Relaxed structures from a DFT study of atomic C adsorbed on Ru/Si-terminated CsCl-type RuSi(110) precovered with 6.2 CO per nm²

They can include metastable forms and reference structures, such as a clean host or a free molecule. Learned potentials proposed many of the starting structures, and made any amorphous part.

A slab (C7O6Ru32Si32), relaxed in rev-vdW-DF2 with the first 32 atoms held:
77
Lattice="10.1525 0 0 -3.3842 9.5719 0 0 0 22.5" pbc="T T F"
Ru 0.846 1.196 6
Si 3.384 1.196 6
Ru 5.922 1.196 6
Si 8.46 1.196 6
Si 0 3.59 6
Ru 2.538 3.59 6
Si 5.076 3.59 6
Ru 7.614 3.59 6
Ru -0.846 5.982 6
Si 1.692 5.982 6
Ru 4.23 5.982 6
Si 6.768 5.982 6
Si -1.692 8.375 6
Ru 0.846 8.375 6
Si 3.384 8.375 6
Ru 5.922 8.375 6
Si 0 0 8.072
Ru 2.538 0 8.072
Si 5.076 0 8.072
Ru 7.614 0 8.072
Ru -0.846 2.393 8.072
Si 1.692 2.393 8.072
Ru 4.23 2.393 8.072
Si 6.768 2.393 8.072
Si -1.692 4.786 8.072
Ru 0.846 4.786 8.072
Si 3.384 4.786 8.072
Ru 5.922 4.786 8.072
Ru -2.538 7.179 8.072
Si 0 7.179 8.072
Ru 2.538 7.179 8.072
Si 5.076 7.179 8.072
Si 3.385 1.188 10.148
Si 8.46 1.205 10.149
Ru 2.618 3.533 10.112
Si 5.085 3.592 10.149
Ru -0.846 5.982 10.103
Si 3.375 8.373 10.148
Ru 5.843 8.432 10.112
Ru 0.846 1.197 10.176
Ru 5.922 1.197 10.163
Si 0.011 3.598 10.153
Ru 7.613 3.587 10.177
Si 1.688 5.969 10.153
Ru 4.23 5.983 10.176
Si 6.773 5.996 10.153
Si -1.703 8.367 10.153
Ru 0.848 8.378 10.177
Ru 0.924 4.731 12.06
Ru 7.538 7.234 12.059
Si 5.095 0.028 12.214
Si 6.749 2.366 12.213
Si 1.723 2.464 12.194
Si 3.327 4.734 12.194
Si 5.134 7.233 12.196
Si 6.738 9.5 12.195
Ru 2.521 0.004 12.318
Ru 7.588 0.019 12.329
Ru -0.83 2.39 12.318
Ru 4.258 2.374 12.329
Ru 5.914 4.801 12.318
Ru 2.547 7.165 12.318
Si 8.277 4.527 12.385
C -0.846 5.983 12.449
Si 0.184 7.439 12.386
C 7.607 0.009 14.228
C 4.221 2.404 14.228
C -0.537 2.467 14.197
C 5.897 5.102 14.198
C 2.574 6.864 14.198
C -1.151 9.494 14.198
O -0.36 2.539 15.336
O 5.913 5.293 15.336
O 2.566 6.673 15.336
O -1.326 9.417 15.337
O 7.604 0.016 15.382
O 4.21 2.417 15.382

A slab (C7O6Ru32Si32), relaxed in rev-vdW-DF2 with the first 32 atoms held:
77
Lattice="10.1525 0 0 -3.3842 9.5719 0 0 0 22.5" pbc="T T F"
Ru 0.846 1.196 6
Si 3.384 1.196 6
Ru 5.922 1.196 6
Si 8.46 1.196 6
Si 0 3.59 6
Ru 2.538 3.59 6
Si 5.076 3.59 6
Ru 7.614 3.59 6
Ru -0.846 5.982 6
Si 1.692 5.982 6
Ru 4.23 5.982 6
Si 6.768 5.982 6
Si -1.692 8.375 6
Ru 0.846 8.375 6
Si 3.384 8.375 6
Ru 5.922 8.375 6
Si 0 0 8.072
Ru 2.538 0 8.072
Si 5.076 0 8.072
Ru 7.614 0 8.072
Ru -0.846 2.393 8.072
Si 1.692 2.393 8.072
Ru 4.23 2.393 8.072
Si 6.768 2.393 8.072
Si -1.692 4.786 8.072
Ru 0.846 4.786 8.072
Si 3.384 4.786 8.072
Ru 5.922 4.786 8.072
Ru -2.538 7.179 8.072
Si 0 7.179 8.072
Ru 2.538 7.179 8.072
Si 5.076 7.179 8.072
Si 3.406 1.223 10.14
Ru 5.988 1.15 10.125
Si 8.47 1.196 10.146
Ru 2.548 3.583 10.058
Si 5.059 3.56 10.14
Si 6.738 5.956 10.145
Si -1.677 8.413 10.145
Si 3.388 8.367 10.146
Ru 0.853 1.204 10.17
Si -0.001 3.607 10.151
Ru 7.606 3.59 10.186
Ru -0.94 6.049 10.167
Si 1.676 5.978 10.151
Ru 4.226 5.974 10.17
Ru 0.843 8.384 10.187
Ru 5.915 8.381 10.161
Ru 4.247 2.381 12.075
Ru 0.927 4.731 12.068
Si 0.007 0.02 12.171
Si 5.128 0.077 12.239
Si 6.712 2.318 12.238
Si 1.756 2.482 12.206
Si 3.323 4.696 12.207
Si 5.061 7.166 12.171
Ru 2.539 0.04 12.337
Ru -0.826 2.401 12.308
Ru 5.885 4.772 12.338
Ru 2.539 7.16 12.309
Ru 7.51 7.253 12.308
Ru 4.249 9.56 12.326
Si 8.259 4.526 12.375
C -0.833 5.974 12.4
Si 0.18 7.457 12.378
C 2.518 0.236 14.225
C -0.59 2.519 14.195
C 5.705 4.72 14.227
C 2.52 6.894 14.195
C 7.227 7.453 14.17
C 4.297 9.529 14.224
O -0.448 2.618 15.337
O 2.487 6.726 15.337
O 7.067 7.566 15.308
O 2.532 0.36 15.373
O 5.6 4.659 15.375
O 4.315 9.519 15.378

A slab (C6O6Ru32Si32), relaxed in rev-vdW-DF2 with the first 32 atoms held:
76
Lattice="10.1525 0 0 -3.3842 9.5719 0 0 0 22.5" pbc="T T F"
Ru 0.846 1.196 6
Si 3.384 1.196 6
Ru 5.922 1.196 6
Si 8.46 1.196 6
Si 0 3.59 6
Ru 2.538 3.59 6
Si 5.076 3.59 6
Ru 7.614 3.59 6
Ru -0.846 5.982 6
Si 1.692 5.982 6
Ru 4.23 5.982 6
Si 6.768 5.982 6
Si -1.692 8.375 6
Ru 0.846 8.375 6
Si 3.384 8.375 6
Ru 5.922 8.375 6
Si 0 0 8.072
Ru 2.538 0 8.072
Si 5.076 0 8.072
Ru 7.614 0 8.072
Ru -0.846 2.393 8.072
Si 1.692 2.393 8.072
Ru 4.23 2.393 8.072
Si 6.768 2.393 8.072
Si -1.692 4.786 8.072
Ru 0.846 4.786 8.072
Si 3.384 4.786 8.072
Ru 5.922 4.786 8.072
Ru -2.538 7.179 8.072
Si 0 7.179 8.072
Ru 2.538 7.179 8.072
Si 5.076 7.179 8.072
Ru 2.606 3.541 10.142
Si 0.021 3.609 10.146
Ru -0.844 5.981 10.076
Si 1.681 5.956 10.146
Si 6.779 6.01 10.146
Si -1.714 8.357 10.146
Ru 5.859 8.42 10.139
Ru 0.844 1.199 10.175
Si 3.386 1.187 10.161
Ru 5.926 1.194 10.178
Si 8.46 1.205 10.16
Si 5.086 3.591 10.161
Ru 7.615 3.596 10.171
Ru 4.228 5.984 10.175
Ru 0.84 8.372 10.171
Si 3.376 8.373 10.16
Ru 0.86 4.775 12.083
Ru -2.539 7.18 12.083
Si 1.706 2.412 12.228
Si 6.78 2.409 12.203
Si -1.658 4.833 12.211
Si 3.37 4.766 12.227
Si -0.033 7.131 12.211
Si 5.09 7.198 12.226
Si 1.681 9.556 12.203
Si 6.755 9.553 12.226
Ru 7.61 0.003 12.34
Ru -0.841 2.421 12.326
Ru 4.257 2.374 12.341
Ru 5.926 4.817 12.327
Ru 2.513 7.164 12.326
Ru -0.874 9.558 12.327
C 7.546 0.047 14.24
C 4.276 2.362 14.242
C -0.723 2.569 14.212
C 6.075 4.948 14.212
C 2.414 7.002 14.212
C -0.945 9.374 14.212
O 7.501 0.078 15.393
O 4.297 2.348 15.396
O -0.639 2.676 15.359
O 6.171 5.049 15.358
O 2.342 6.884 15.358
O -1.007 9.249 15.358
